Crystal, Symmetry, Functional, Result
Cs2AgAsSe4, "P-1, no. 2", r²SCAN+rVV10, closest As–Se contact distance 2.31 angstrom; closest Ag–Se contact distance 2.57 angstrom; closest Cs–Se contact distance 3.51 angstrom
Ca4Mg2Zn3, "C2/m, no. 12", r²SCAN, closest Mg–Zn contact distance 2.75 angstrom; closest Ca–Zn contact distance 3.11 angstrom
Sc2SnAs, Cmcm, r²SCAN, closest Sc–As contact distance 2.63 angstrom; closest Sc–Sn contact distance 2.89 angstrom
Ca2Pt7Ga12, P-6, r²SCAN, closest Pt–Ga contact distance 2.50 angstrom; closest Ca–Ga contact distance 3.16 angstrom; closest Ca–Pt contact distance 3.16 angstrom
BaO3, "Aea2, no. 41", r²SCAN, NN O–O separation 1.45 angstrom; closest Ba–O contact distance 2.69 angstrom
Y2Ni2Al, "Immm, no. 71", r²SCAN, NN Ni–Ni separation 2.52 angstrom; closest Ni–Al contact distance 2.53 angstrom; closest Y–Ni contact distance 2.87 angstrom
MgPd4P2, Cmmm, r²SCAN, NN P–P separation 2.15 angstrom; closest Pd–P contact distance 2.31 angstrom; closest Mg–Pd contact distance 2.91 angstrom
LaZn4Ge3, "P4/mmm, no. 123", r²SCAN, NN Ge–Ge separation 2.45 angstrom; closest Zn–Ge contact distance 2.56 angstrom; closest La–Zn contact distance 3.34 angstrom
Li6VAt8, "Fm-3m, no. 225", r²SCAN+rVV10, closest V–At contact distance 2.98 angstrom; closest Li–At contact distance 3.06 angstrom
C12H12BIN8Pb, P-1, r²SCAN+rVV10, closest C–H contact distance 1.08 angstrom; closest C–N contact distance 1.32 angstrom; closest B–N contact distance 1.53 angstrom; closest Pb–N contact distance 2.40 angstrom; closest H–I contact distance 3.02 angstrom
Y5O4(TeO3)2Cl3, "C2/m, no. 12", r²SCAN, closest Te–O contact distance 1.82 angstrom; closest Y–O contact distance 2.14 angstrom; closest Y–Cl contact distance 2.86 angstrom
Ti2NbRh2Al5, "P4/mbm, no. 127", r²SCAN, closest Ti–Rh contact distance 2.51 angstrom; closest Rh–Al contact distance 2.55 angstrom; closest Nb–Al contact distance 2.79 angstrom
Fr2NbAtBr5, I4mm, r²SCAN+rVV10, closest Nb–Br contact distance 2.58 angstrom; closest Nb–At contact distance 2.91 angstrom; closest Fr–Br contact distance 3.89 angstrom
Li4Pd3Si, "R32, no. 155", r²SCAN, closest Pd–Si contact distance 2.38 angstrom; closest Li–Pd contact distance 2.56 angstrom; NN Li–Li separation 2.60 angstrom
ScZn5, "P6/mmm, no. 191", r²SCAN, NN Zn–Zn separation 2.53 angstrom; closest Sc–Zn contact distance 2.96 angstrom
HfNi12Ga3, "P4/mmm, no. 123", r²SCAN, closest Ni–Ga contact distance 2.49 angstrom; NN Ni–Ni separation 2.49 angstrom; closest Hf–Ni contact distance 2.54 angstrom